[DFT (PBEsol)] Al (aluminum) (Fm-3m, no. 225), Pd on Al's site at the 1/2⟨110⟩ 60° dislocation, slip vector 1/2⟨110⟩ on (111), line sense along ⟨110⟩, one defect per 8.5 Å of dislocation length: d_NN(Pd) at the dislocation core = 2.65 Å, net charge of Pd at the dislocation core from Löwdin population analysis = 0.50 e, core-centre distance of the minimum-energy site = 2.8 Å, excess Voronoi volume of the lowest-energy site, evaluated in the undecorated dislocation core = -2.3 %
[DFT (r2SCAN)] Si (silicon) (Fd-3m, no. 227), Pd on Si's site at the Frank partial of interstitial type, Burgers vector 1/3⟨111⟩, line along ⟨110⟩, fault plane (111), core structure: 5/7 ring, with every atom fourfold, one defect per 15.4 Å of line: Pd nearest-neighbour distance at the dislocation core (q = 0) = 2.33 Å, Löwdin Q(Pd), core site, charge state 0 = 0.41 e, distance of the lowest-energy site from the dislocation core centre, charge state 0 = 1.1 Å, excess Voronoi volume, in the undecorated dislocation core, of the lowest-energy site for defect charge 0 = -3.9 %